Simulation summary

In9C20F15 in P1, no spin / r²SCAN+rVV10 / calculated band gap 0.00 eV
IrAg in P-3m1 / r²SCAN / E_f 0.04 eV per atom
SrRuN in P4_2/mmc / PBEsol / rigidity modulus 56 GPa / Young's modulus 143 GPa
orthorhombic MnAl6 / r²SCAN / E_f -0.12 eV per atom [experiment: formation enthalpy -21.6 kcal/mol (298 K)]
HfFeGaH in P4/nmm, (101) facet / PBEsol / workfunction 4.29 eV
Ni3GaAs3 in Cm / r²SCAN+rVV10 / volume 14.8 Å³/atom
LiReO4 in C2/m / r²SCAN / mass density 5.21 g/cc / cohesion energy 5.40 eV per atom [experiment: LiReO4 (phase not stated): density 4.61 g/cm³]
Ca2MgO3 in P-3m1 / r²SCAN / magnetic moment 0.00 μB/atom
YSnVS5 in C2/m / r²SCAN+rVV10 / magnetic moment 0.00 μB/atom
Nb2MoO7 in I4mm / r²SCAN+rVV10 / magnetic moment 0.00 μB/atom
TaVS6 in Pm, (102) facet / r²SCAN / γ_surf 0.09 J/m^2
FePt2Cr2Te4 in P3m1 / r²SCAN / volume 24.8 Å³/atom
ordered Cd0.4Zn0.6O in C2 / r²SCAN / volume 13.4 Å³/atom
Ag2Cu2O2(SeO3) in P-1 / r²SCAN+rVV10 / largest local moment 0.58 μB / saturation magnetization 0.00 T / ferromagnetic stabilization energy relative to the lowest competing magnetic order -53 meV per magnetic atom
B3O3N in Cm / r²SCAN / E_f -2.15 eV per atom
ZnGeSb2 in P2_1/c, (001) facet / r²SCAN+rVV10 / workfunction 4.65 eV